{"compound": "ordered Hf0.5Ti0.5Si2", "space_group": "Amm2", "system": "(010) face, 5.4 Å thick film", "method": "PBE", "mean nearest-neighbour (NN) spacing [Å]": 2.522, "extent of the slab's atomic coordinates along the surface normal [Å]": 3.918, "shortest interatomic distance d_min [Å]": 2.378}
{"compound": "GaInCu2O4", "space_group": "P-3m1", "system": "(11-20) face, 4.8 Å thick film", "method": "PBE", "mean nearest-neighbour (NN) spacing [Å]": 1.884, "extent of the slab's atomic coordinates along the surface normal [Å]": 3.363, "shortest interatomic distance d_min [Å]": 1.823}
{"compound": "CuTa", "space_group": "P-6m2", "system": "(11-20) face, 5.6 Å thick film", "method": "PBE", "mean nearest-neighbour (NN) spacing [Å]": 2.593, "extent of the slab's atomic coordinates along the surface normal [Å]": 3.861, "shortest interatomic distance d_min [Å]": 2.516}
{"compound": "PdPtSi2", "space_group": "Pmc21", "system": "(010) face, 18.2 Å thick film", "method": "PBE", "mean nearest-neighbour (NN) spacing [Å]": 2.426, "extent of the slab's atomic coordinates along the surface normal [Å]": 17.02, "shortest interatomic distance d_min [Å]": 2.386}